With HISS, we obtain for a tetragonal Sr₂CoTcO₆(100) slab (I4/m) (10.9 Å thick) (remark: not the ground state) a largest local magnetic moment (spin contribution) of 2.957 μ_B. Calculations on Bi_Ge in rhombohedral GeCr₂VSe₆ (R3) (on 1 of 4 sublattice sites) with r2SCAN yield a substitution energy E_sub of 0.0 eV. Calculations on monoclinic In₃Se₄ (C2/m) with r2SCAN yield a calculated band gap of 0.0 eV. In the lab, In3Se4 (phase not stated) shows an optical gap of 0.55 eV (approximate, self-doped n-type). With r2SCAN, we obtain for neutral V_C (site 1 of 2) in triclinic Ti₂CN (P1̄) (calculated in a cell of 24 atoms) a density of states within about 0.4 eV of the Fermi energy of 0.340 states/eV per atom. Calculations on neutral Nᵢ in trigonal La₉In₃C₂ (P3̄m1) (calculated in a cell of 28 atoms) with PBEsol yield a density of states within about 0.4 eV of the Fermi energy of 0.730 states/eV per atom. Calculations on a tetragonal InGa₄As₅(100) slab (I4̄m2) (6.1 Å thick) with HSE06 yield an EA of 4.6 eV. With r2SCAN, we obtain for neutral V_Zn in monoclinic K₂ZnTe₂ (C2/c) (supercell size: 30 atoms, reference: pure elements) an E_f of 2.8 eV. With PBEsol, we obtain for tetragonal Ta₅Nb₄Ru (P4/mmm) a stiffness matrix element C33 of 303.2 GPa, a stiffness matrix element C44 of 58.69 GPa, a Voigt-Reuss-Hill Poisson ratio ν_VRH of 0.366, a polycrystalline longitudinal elastic wave velocity vl of 4.671 km s⁻¹, a polycrystalline shear wave velocity of 2.150 km s⁻¹ and an elastic-constant Debye temperature TD of 279.9 K. Calculations on monoclinic NbW₂S₅Te (Cm) with HSE06+D3(BJ) yield a density of states within about 0.4 eV of the Fermi energy of 0.277 states/eV per atom. Calculations on a tetragonal TaCoCuAl(110) slab (P4mm) (8.0 Å thick) with HSE06 yield a calculated band gap of 0.0 eV. Calculations on a monoclinic Nb₂W₈Mo(001) slab (C2/m) (13.7 Å thick) with r2SCAN yield a workfunction of 3.9 eV. Calculations on Zr_Ti in triclinic TiGeSe₆ (P1̄) (on 1 of 4 sublattice sites) with rVV10 yield a substitution energy E_sub of -0.7 eV. Calculations on a trigonal Ca₂Au₂PSb(112̄0) slab (P3m1) (8.9 Å thick) with r2SCAN yield a calculated band gap of 0.9 eV. With r2SCAN, we obtain for N_C in tetragonal Hf₄ZrC₄ (I4/m) (on 1 of 16 sublattice sites) a density of states within about 0.4 eV of the Fermi energy of 0.276 states/eV per atom. Calculations on a monoclinic Mo₂Rh₂Pt₅(001) slab (C2/m) (15.6 Å thick) with LDA (remark: doubtful: it includes the strain energy of another functional's geometry) yield a surface energy σ of 3.5 J m-2. Calculations on a (100)-oriented slab of Y₄ScSb₅ (thickness ≈ 14 Å, indexed as {310} in the underlying cubic cell, Lu substituted for the outermost Y) with N12 yield a density of states within about 0.2 eV of the Fermi energy of 0.211 states/eV per atom. Calculations on tetragonal NdCo₂B₂ (I4/mmm) with HSE06 yield a calculated band gap of 0.0 eV. With r²SCAN+D3(BJ), we obtain for Hf_La in monoclinic LaAuS₂ (C2/m) (on 1 of 9 sublattice sites) a substitution energy E_sub of 2.4 eV. Calculations on Pt substituting for Pd in VPd12 (Im-3) (8.33% Pt) with MS-B86bl yield a density of states within about 0.4 eV of the Fermi energy of 1.192 states/eV per atom. Calculations on a (001)-oriented slab of Ni₄ZnO₅ (approximately 7 Å thick, {110} in cubic notation) with PBEsol+U (remark: not the ground state) yield a density of states within about 0.2 eV of the Fermi energy of 0.110 states/eV per atom, a spin polarization ratio near the Fermi energy of -25.62 % and a largest local magnetic moment (spin contribution) of 1.737 μ_B. Calculations on neutral Hf_Al (site 2 of 2) in rhombohedral Sr₃Al₂Hf₃O₁₂ (R3) (calculated in a cell of 40 atoms) with HSE06 (remark: doubtful: the moment doesn't fit the electron count, so bands are partly filled on this k-mesh) yield a calculated largest Eg near the Fermi energy of 5.615 eV, a calculated E_gap (HOMO-LUMO) of 0.000 eV, a net μ_spin per cell of 0.750 μ_B and a largest local magnetic moment (spin contribution) of 0.082 μ_B. With PET-OMat-S (machine-learned potential), we obtain for Au_Ni in tetragonal Hf₄NiSi (I422) (on 1 of 4 sublattice sites) a substitution energy E_sub of -0.2 eV. Calculations on a rhombohedral AgCuNiSn(101̄0) slab (R3̄m) (5.0 Å thick) with r2SCAN yield a surface energy σ of 0.9 J m-2. Calculations on rhombohedral RuPt₂Al₄ (R3̄m) with r2SCAN yield a density of states within about 0.4 eV of the Fermi energy of 0.277 states/eV per atom. With r²SCAN+D3(BJ), we obtain for Ba3SiS4O (R3m) a V/N of 28 Å³/atom. With HSE06+D3(BJ), we obtain for a free-standing 2D crystal of monoclinic AsP₃ (Cm) (thickness of 2 layers) a calculated direct band gap of 1.739 eV. With SevenNet-l3i5 (machine-learned potential), we obtain for neutral V_Au (5-fold site) in tetragonal Ba₂Au₃Sn₄Ge (P4̄m2) (supercell size: 30 atoms, reference: pure elements) an E_f of 0.8 eV. With r²SCAN+SOC, we obtain for orthorhombic BaInAs (Pnma) a V/N of 32 Å³/atom. With AM05, we obtain for Ta_Ti in cubic Ti₆Ir₇Al₁₆ (Fm3̄m) (on 1 of 6 sublattice sites) (remark: doubtful: it includes the strain energy of another functional's geometry) a substitution energy E_sub of 0.2 eV. Calculations on a neutral Co vacancy (site 2 of 2) in Co2Pt (Pnma) (24-atom cell, Co-rich) with r2SCAN yield an E_f of 1.3 eV. With PET-OMat-S (machine-learned potential), we obtain for orthorhombic Ni₁₀Au₂In₃Co (Pmmm) an enthalpy of formation of 0.0 eV atom⁻¹. Calculations on a monoclinic Hg₅S₃Se₂(100) slab (C2) (9.5 Å thick) with PBEsol yield an EA of 4.7 eV.